Ag<sub>3</sub>Cu<sub>3</sub>Sn<sub>2</sub> (space group Pmm2), (100) biaxial strain, ε = +0.75% | DFT (LDA) | electronic density of states near the Fermi level (within about 0.2 eV): 0.267 states/eV per atom | average in-plane normal stress (+ tensile, − compressive): 0.798 GPa
Sb2SSeTe (space group R3m), -0.75% biaxial strain in the (0001) plane | PET-MAD-S 1.6+D3(BJ) (machine-learned potential) | volume: 27.6 Å^3/atom
KMgScN<sub>2</sub> (space group P-4m2), +1.6% [001] uniaxial strain | PBE+rVV10L (remark: without LO-TO splitting) | highest optical phonon frequency at Γ: 492 cm^-1
GaAlBN3 (space group P3m1), at 7.5 GPa | hybrid DFT (HSE06) | computed direct band gap: 4.959 eV